Computed values

Si vacancy with added 2 H near the interface of HfO2/SiO2 on Si(001), interface 1 (SiO₂ on the upper Si(001) face), 3.0 Å into the Si by HISS (remark: one site in one model; not checked against measurements) => total binding energy with respect to 2 isolated H atoms (positive = stable), with the charge state held at -2 5.94 eV
an O vacancy with added 2 H near the interface of SiO2 on the polar faces of 4H-SiC, 2.6 Å into the amorphous SiO2 from interface 1, the Si face, (0001), of 4H-SiC against SiO2 by HSE06 (remark: one site in one model; not checked against measurements) => total binding energy with respect to 2 isolated H atoms (positive = stable), with the charge state held at 0 4.95 eV, binding energy (positive if bound) relative to 2 free H atoms (Fermi level at mid-gap of 4H-SiC) 4.95 eV, binding energy (positive if bound) relative to 2 free H atoms (Fermi level at the CBM of 4H-SiC) 4.95 eV
missing nitrogen atom with 2 added hydrogen atoms near the interface of Si₃N₄ with the polar faces of GaN, 1.5 Å deep in a-Si₃N₄ on Ga-face GaN (0001), interface 1 by HISS (remark: one site in one model; the defect moves or rebonds away from this site; its rebonding leaves an atom further out short of a bond; not checked against measurements) => total binding energy with respect to 2 isolated H atoms (positive = stable), with the charge state held at 0 5.20 eV
missing O atom with 2 H atoms added, near the boundary of amorphous HfO₂ on amorphous SiO₂, within non-crystalline HfO₂, 1.2 Å from interface no. 1 by HSE06 (remark: one site in one model; a nearby site is lower; a lower state of another sort isn't counted; a lower structure may be missing; the passivant doesn't stay bonded at the defect; not checked against measurements) => E_bind(2 H) referenced to free atoms, positive for binding, at E_F = E_V of a-HfO₂ 10.56 eV, binding energy against dissociation into 2 free H atoms (positive = bound), at E_F = E_V + E_g/2 of amorphous HfO₂ 5.00 eV
V_O–2H complex near the o-Hf₀.₅Zr₀.₅O₂(100)/a-SiO₂ interface, within non-crystalline SiO₂, 0.6 Å from interface no. 1 by HISS (remark: one site in one model; not checked against measurements) => total binding energy with respect to 2 isolated H atoms (positive = stable), with the charge state held at +1 5.25 eV, total binding energy with respect to 2 isolated H atoms (positive = stable), with the charge state held at 0 4.94 eV, binding energy (positive if bound) relative to 2 free H atoms (Fermi level at the CBM of orthorhombic Hf0.5Zr0.5O2) 4.94 eV
Si vacancy with added 2 H near the interface of Si₄O₅N₂ on Si(001), d_int = 1.0 Å (in Si, from interface #1) by HSE06 (remark: one site in one model; not checked against measurements) => total binding energy with respect to 2 isolated H atoms (positive = stable), with the charge state held at +1 5.62 eV
missing O atom with 2 H atoms added, near the boundary of amorphous La₂O₃ on amorphous SiO₂, within non-crystalline La₂O₃, 0.5 Å from interface no. 1 by HISS (remark: one site in one model; not checked against measurements) => total binding energy with respect to 2 isolated H atoms (positive = stable), with the charge state held at +1 5.35 eV
an O vacancy with added 2 H near the interface of amorphous SiO2 on amorphous InGaZnO4 (model 2), 0.4 Å into the amorphous SiO2 from interface 1 by r2SCAN (remark: one site in one model; includes a wider rearrangement of the stack; an unsure charge correction; not checked against measurements) => total binding energy with respect to 2 isolated H atoms (positive = stable), with the charge state held at +2 7.17 eV, binding energy against dissociation into 2 free H atoms (positive = bound), at E_F = E_V + E_g/2 of amorphous InGaZnO₄ 7.17 eV
Ga vacancy with 2 extra H atoms near the Al₂O₃/GaN(0001) interface, 0.8 Å from the Al₂O₃/Ga-face GaN(0001) interface (interface 1), on the GaN side by HSE06 (remark: one site in one model; a broken-symmetry spin state; not checked against measurements) => total binding energy with respect to 2 isolated H atoms (positive = stable), with the charge state held at 0 9.62 eV
V_O–2H complex near the Al₂SiO₅/GaN(0001) interface, 0.8 Å deep in a-Al₂SiO₅ on Ga-face GaN (0001), interface 1 by HSE06 (remark: one site in one model; a lower structure may be missing; the passivant doesn't stay bonded at the defect; its depth differs with its charge; not checked against measurements) => binding energy relative to 2 free H atoms (positive if bound), Fermi level at the VBM of GaN 8.57 eV
V_SiH_2 complex near the SiO₂/Si₀.₇₅Ge₀.₂₅(001) interface with the Si₀.₇₅Ge₀.₂₅ strained to Si, depth in Si₀.₇₅Ge₀.₂₅ = 3.5 Å, relative to interface 1 by r2SCAN (remark: one site in one model; a nearby site is lower; a lower state of another sort isn't counted; includes a wider rearrangement of the stack; not checked against measurements) => total binding energy with respect to 2 isolated H atoms (positive = stable), with the charge state held at 0 6.13 eV, total binding energy with respect to 2 isolated H atoms (positive = stable), with the charge state held at -1 6.01 eV, binding energy relative to 2 free H atoms (positive if bound), Fermi level at the VBM of Si₀.₇₅Ge₀.₂₅ 6.13 eV, E_b relative to 2 isolated H atoms (E_b > 0 if bound), E_F at midgap of Si₀.₇₅Ge₀.₂₅ 6.08 eV
N vacancy with added 2 H near the interface of pseudomorphic Al0.25Ga0.75N on GaN(0001), 1.0 Å into the Al0.25Ga0.75N from interface 1, the Ga face, (0001), of GaN against Al0.25Ga0.75N by r2SCAN (remark: one site in one model; not checked against measurements) => total binding energy with respect to 2 isolated H atoms (positive = stable), with the charge state held at +3 5.22 eV, total binding energy with respect to 2 isolated H atoms (positive = stable), with the charge state held at +2 3.52 eV, total binding energy with respect to 2 isolated H atoms (positive = stable), with the charge state held at +1 4.32 eV, total binding energy with respect to 2 isolated H atoms (positive = stable), with the charge state held at 0 4.02 eV, total binding energy with respect to 2 isolated H atoms (positive = stable), with the charge state held at -1 4.03 eV, binding energy relative to 2 free H atoms (positive if bound), Fermi level at the VBM of GaN 5.07 eV
O-vacancy–2H complex near the interface of an Al₂O₃ overlayer on Ge(001), 0.4 Å inside the amorphous Al₂O₃ layer from interface 1, the top (001) Ge face by HISS (remark: one site in one model; includes a wider rearrangement of the stack; its rebonding leaves an atom further out short of a bond; not checked against measurements) => binding energy relative to 2 free H atoms (positive if bound), Fermi level at the VBM of Ge 6.37 eV